Calculated properties

* AgMgScF6 (Imma): HSE06 calculated energy gap 5.14 eV
* Ni4Mn5O14 (P-1): r²SCAN+U net spin moment 0.30 μB/atom
* CuFe5O8 (R-3m): r2SCAN ρ_calc 5.37 g/cm³, crystal binding energy relative to isolated atoms 5.09 eV per atom, density of states at the Fermi level 0.428 per eV per atom
* MgBeF4 (I-4): HSE06 calculated direct gap E_g^dir 9.06 eV, ρ_calc 1.56 g/cm³, E_hull (compound itself excluded from the hull) 62 meV per atom
* TaNiP2 (Pnma): PBE volume 13.8 Å3/atom
* S2O2Cl5 (P1): r²SCAN+D4 net spin moment 0.00 μB/atom
* GdI2Br (C2/m): r²SCAN+rVV10 ρ_calc 4.93 g/cm³, E_hull (compound itself excluded from the hull) 18 meV per atom, crystal binding energy relative to isolated atoms 3.92 eV per atom
* YTi2VGe (P4/nmm): PBE volume 18.9 Å3/atom
* Ti2Ta3Al2C3 (R-3m): r2SCAN ρ_calc 8.99 g/cm³, crystal binding energy relative to isolated atoms 7.07 eV per atom, density of states at the Fermi level 0.33 per eV per atom
* Ba2TcO4 (I4/mmm): HSE06 calculated direct gap E_g^dir 3.07 eV, ρ_calc 6.73 g/cm³, E_hull (compound itself excluded from the hull) -25 meV per atom
* inverse trirutile Cr2TeO6: HSE06 calculated energy gap 3.46 eV
* LaAgOTe (P4/nmm): DD-r²SCANH with spin-orbit coupling calculated energy gap 2.51 eV